Calculated properties

Formula; Case; Method; Remark; Result
interstitial H near the interface of amorphous La2O3 on amorphous SiO2; 2.4 Å into the amorphous SiO2 from interface 1, bonded to 1 O at charge +1, bonded to 1 Si at charge -1; DFT-HSE06; "one site in one model; includes a wider rearrangement of the stack; not converged with the cell's size; this method missed its lab check"; "trap energy ET − EV for the +1/-1 transition, with respect to the a-La2O3 valence band 2.68 eV; (+1/-1) charge transition level below the CBM of amorphous La2O3 2.04 eV; trap energy ET − EV for the +1/-1 transition, with respect to the a-SiO2 valence band 4.71 eV; (+1/-1) charge transition level below the CBM of amorphous SiO2 2.76 eV"
O vacancy in the vicinity of the a-HfO2/a-La2O3 interface; a-La2O3 side, 4.9 Å from interface 1, site with 4 La nearest neighbors; TASK; "one site in one model; the defect moves or rebonds away from this site; not converged with the cell's size; a lower structure may be missing; the same calculation in HSE06 missed its lab check"; trap energy ET − EV for the +2/+1 transition, with respect to the a-La2O3 valence band 3.41 eV